| Formula | Space group | System | Functional | Result |
|---|---|---|---|---|
| BaSrCaMgCd2Sb2As2 | Cm, #8 | m/n superlattice, m = 1, n = 1 | DFT-HSE06 | mass per unit volume 5.217 g/cm^3; mean NN distance 2.934 angstrom; cell parameter a 18.25 angstrom; b-axis length 4.478 angstrom; c lattice constant 7.070 angstrom; conventional unit cell angle β 90.28 deg |
| ScCoBC | Pmm2, #25 | m/n superlattice, m = 3, n = 3 | DFT-PBEsol | mass per unit volume 4.918 g/cm^3; mean NN distance 1.841 angstrom; cell parameter a 3.209 angstrom; b-axis length 4.584 angstrom; c lattice constant 17.45 angstrom; nearest-neighbor distance averaged over C atoms 1.382 angstrom |
| VRu2Zn | Fm-3m, #225 | - | DFT-r2SCAN | mass per unit volume 9.939 g/cm^3; mean NN distance 2.585 angstrom; cell parameter a 5.970 angstrom; average bond length from Zn to its 8 closest atoms 2.585 angstrom |
| AgAuZnGeTe4 | P2, #3 | m/n superlattice, m = 2, n = 2 | DFT-r2SCAN | mass per unit volume 6.557 g/cm^3; mean NN distance 2.668 angstrom; cell parameter a 6.292 angstrom; b-axis length 12.19 angstrom; c lattice constant 6.296 angstrom; conventional unit cell angle β 90.00 deg |